Calculated properties

Task: estimate the r2SCAN with half a core hole result for an O atom (neighbours Ga at 1.85 Å (which has 4 O), Ga at 1.87 Å (4 O), Ga at 1.97 Å (5 O)) (the lower in binding energy of 2 such) in amorphous Ga-Zn oxide (Ga:Zn = 2:1) (defect-free, quenched sample 3, 1 eV broadening, energy scale calibrated to ZnO's measured peak) (remark: such values missed their lab check; a learned potential made the glass).
Answer: O K-edge absorption onset at a cross section of 0.25 Mb 533.04 eV, O K-edge XAS intensity-weighted average energy (IWAE, 528–548 eV) 539.34 eV, X-ray absorption peak energy E_p (O K edge, 1st of 2 peaks) 537.8 eV and O K-edge NEXAFS peak energy (2nd peak out of 2) 539.6 eV